First-principles data

Within HSE06, Na2PbSiSe4 (I-42m) (on the lattice of Na2BaSiSe4) is found to have a calculated minimum direct energy gap of 2.432 eV. Within PBE0, NbY3O7 (Cmcm) (+1.6% isotropic strain within the (001) plane) is found to have a calculated minimum direct energy gap of 5.377 eV.